Compound & System & Method & Remark & Generalized coordinate change ΔQ, charge states +4/+3 [amu^½ Å] & Largest shift in atomic position between the relaxed +4 and +3 charge states [angstrom] \\
\hline
4H-silicon carbide & substitutional aluminum impurity at the carbon site ($\mathrm{Al_{C}}$), k configuration on the C sublattice, M(q = +4) = 1 μ_B, M(q = +3) = 2 μ_B & HISS & it has rearranged away from the named sites; the spin is unsure; an unsure charge correction & 7.08 & 1.29 \\